First-principles data

Task: estimate the HSE06+SOC result for mobile holes (h⁺) in shimazakiite-4O (Ca₂B₂O₅) (remark: The holes are so heavy that they may hop rather than move in bands, which the calculation assumes).
Answer: S at carrier concentration 1e+18 cm⁻³ and T = 300 K 725 μV/K, S at carrier concentration 1e+19 cm⁻³ and T = 300 K 527 μV/K, S at carrier concentration 1e+20 cm⁻³ and T = 300 K 328 μV/K and S at carrier concentration 1e+21 cm⁻³ and T = 300 K 129 μV/K